At the r2SCAN+D3(BJ) level, the Ca_Sn defect (site 2 of 2) in SnS2 (tin disulfide) (space group R-3m, No. 166) (1 of 12 replaced) shows a cell spin magnetic moment of 2 Bohr magnetons.

At the DFT (LDA) level, the neutral V_P defect (next to 4 Al) in Al5In2P2As5 (space group Cm, No. 8) (supercell of 42 atoms) shows a calculated maximum bandgap in the neighbourhood of the Fermi energy of 0.395 eV and a calculated energy gap between occupied and unoccupied states of 0.000 eV.

At the BEEF-vdW level, Sc8Si3Te4Se (space group R-3m, No. 166) shows an average DOS within approximately ±0.4 eV of the Fermi level of 0.365 states/eV per atom.

At the N12 level, MgInZn2 (space group P-1, No. 2) shows a calculated bandgap of 0.00 eV.

At the DFT-PBEsol level, SnGaAu3 (010) (space group P2_1/m, No. 11) (d_slab = 8.4 Å) shows an average DOS within approximately ±0.2 eV of the Fermi level of 0.372 states/eV per atom.

According to DFT-PBEsol, TiTaNbMo6 (space group Fmm2) has a mean atomic volume of 15.8 Å^3/atom.

According to SevenNet-l3i5 (machine-learned potential), Ir2Ba (space group P4_332, No. 212) has a bulk modulus B of 89 GPa.

At the DFT-PBEsol level, Bi4Mg4CaBa (space group Cmmm, No. 65) shows an average DOS within approximately ±0.4 eV of the Fermi level of 0.131 states/eV per atom.

At the DFT (r2SCAN) level, HfZrNbN3 (space group P-6m2) shows an a-axis lattice constant of 3.097 Å and a unit cell dimension c of 16.48 Å.

According to HISS, the neutral V_O defect in TlSbO3 (space group R-3, No. 148) (supercell of 30 atoms) has a calculated maximum bandgap in the neighbourhood of the Fermi energy of 2.634 eV and a calculated energy gap between occupied and unoccupied states of 2.634 eV.

At the vdW-DF-cx level, the neutral V_Mo defect (site 3 of 3) in Mo3NbS2Se6 (space group P3m1, No. 156) (supercell of 36 atoms) shows an average DOS within approximately ±0.4 eV of the Fermi level of 0.412 states/eV per atom.

According to HLE16, the neutral V_In defect in AlInAsSb (space group Pmn2_1, No. 31) (supercell of 32 atoms) (remark: doubtful: the moment doesn't fit the electron count, so bands are partly filled on this k-mesh) has a cell spin magnetic moment of 1.892 Bohr magnetons and a maximum local spin moment of 0.395 Bohr magnetons.

At the PET-OMAD-S (machine-learned potential) level, the Ga_Si defect (site 1 of 2) in Mo2TiSi2C5 (space group P3m1, No. 156) (1 of 8 replaced) shows an energy of substitution of 1.50 eV.

At the DFT (r2SCAN) level, In2Rh4LaCa (11-20) (space group P-6m2, No. 187) (d_slab = 11.3 Å) shows a work function Φ of 3.57 eV.

At the hybrid DFT (HSE06) level, the Ga_Si defect (site 4 of 4) in SnSi2Ge3 (space group Pm, No. 6) (12.5% Ga substitution) shows a calculated maximum bandgap in the neighbourhood of the Fermi energy of 0.394 eV and a calculated energy gap between occupied and unoccupied states of 0.000 eV.

At the SevenNet-l3i5 (machine-learned potential) level, LaOH (space group F-43m) shows a mean atomic volume of 15.3 Å^3/atom.

At the DFT (LDA) level, the neutral V_Pb defect (next to 1 Se and 5 Te) in CdPb2SeTe2 (space group C2/m, No. 12) (36-atom cell, μ_i = μ_i(pure element)) (remark: doubtful) shows an energy of formation of 1.58 eV.

According to r2SCAN+D3(BJ), the Se_Br defect in alpha-beryllium bromide (5% Se substitution) has a cell spin magnetic moment of 0.999 Bohr magnetons and a maximum local spin moment of 0.519 Bohr magnetons.

According to MS-B86bl, InFeTi2 (110) (space group P4/mmm, No. 123) (d_slab = 8.2 Å) (remark: doubtful: it includes the strain energy of another functional's geometry) has a surface energy per unit area of 1.61 J/m^2.

According to vdW-DF2, Bi2Y3S (space group P-3m1, No. 164) has an average DOS within approximately ±0.2 eV of the Fermi level of 0.341 states/eV per atom.

According to LAK, Al5W (space group P6_322, No. 182) has an average DOS within approximately ±0.4 eV of the Fermi level of 0.173 states/eV per atom.

According to DFT-PBEsol, CuLi5O4 (space group P-1, No. 2) has a ΔH_f of -1.57 eV/atom.

At the DFT (r2SCAN) level, Hg substituting for Cd (site 4 of 7) in Cd7S6Se (space group P1) (1 in 14) shows a calculated maximum bandgap in the neighbourhood of the Fermi energy of 1.260 eV and a calculated energy gap between occupied and unoccupied states of 1.260 eV.

At the hybrid DFT (HSE06) level, Sn2Zn2Sr (100) (space group P2_1/m, No. 11) (d_slab = 9.4 Å) (remark: doubtful) shows an average DOS within approximately ±0.2 eV of the Fermi level of 0.231 states/eV per atom.

At the HISS level, UNa2O3 (010) (space group C2/m, No. 12) (d_slab = 5.1 Å) shows a maximum local spin moment of 1.173 Bohr magnetons.

According to HISS, the (11-20) surface of Sc4C2F (space group R-3m) (4.9 Å film) (remark: doubtful: it includes the strain energy of another functional's geometry) has a surface energy per unit area of 1.86 J/m^2.

According to DFT (LDA), SnRh2Y (space group I4/mmm, No. 139) (remark: doubtful: it includes the strain energy of another functional's geometry) has a ΔH_f of -0.80 eV/atom.

At the HSE12 level, the (001) surface of RbSnCl2I (space group P21/m) (8.2 Å film) (remark: doubtful: the cell's symmetry or starting geometry may have kept it from a lower structure) shows a calculated lowest direct bandgap of 3.115 eV.

At the rMS-RPBEl level, Zn substituting for Al in NaAlF4 (space group P21/m) (1 in 4) shows a cell spin magnetic moment of 1 Bohr magnetons and a maximum local spin moment of 0.229 Bohr magnetons.

At the DFT (r2SCAN) level, Sn3YLa4 (101) (space group I4/mcm, No. 140) (d_slab = 11.1 Å) shows a work function Φ of 3.05 eV.

At the DFT-PBEsol level, the Ga_Zn defect in ZnCu2SiSTe3 (space group Cm, No. 8) (1 of 4 replaced) shows an energy of substitution of 0.75 eV.

According to HISS, Mo substituting for Sb in KB2SbO6 (space group R-3) (1 in 4) has a calculated maximum bandgap in the neighbourhood of the Fermi energy of 3.132 eV, a calculated energy gap between occupied and unoccupied states of 3.132 eV, a cell spin magnetic moment of 1 Bohr magnetons and a maximum local spin moment of 0.640 Bohr magnetons.